DFT results

RPBE//r2SCAN+rVV10 gives the etch step (*Si)2SiF2 + Cl2(g) → (*Si)SiClF2 + *SiCl (Cl2 breaking the Si-Si back bond; once the site has reacted with 1 F2) on fluorine-passivated Si(100)-2×1 surface with one fluorine atom on each dimer atom (cell area 1.18 nm²) (remark: not checked against measurements; the molecule's second half may instead land elsewhere or escape) a product energy relative to the separated reactants of -1.25 eV. ωB97M-V//ωB97X-D3(BJ) predicts that the insertion ScCl3(g) + SiHCl(g) → Sc(SiHCl2)Cl2(g) (remark: this method missed its lab check on transition metals' reaction enthalpies; a species has a lower isomer; the bond is only partly broken in the product) has a Δ_rH(298 K) of -123.1 kJ mol⁻¹, a reaction Gibbs free energy (T = 100 °C, p = 1 bar) of -64.5 kJ mol⁻¹, a reaction Gibbs free energy (T = 200 °C, p = 1 bar) of -48.1 kJ mol⁻¹, a reaction Gibbs free energy (T = 300 °C, p = 1 bar) of -31.9 kJ mol⁻¹ and a reaction Gibbs free energy (T = 400 °C, p = 1 bar) of -15.8 kJ mol⁻¹.